DFT results

ZnInCrS4 (1 2 1) [Imma] (top layer a half-occupied layer of S, then a half-occupied layer of Cr, a half-occupied layer of S and S) was studied in r2SCAN meta-GGA, where its specific surface energy equals 0.6 J m-2.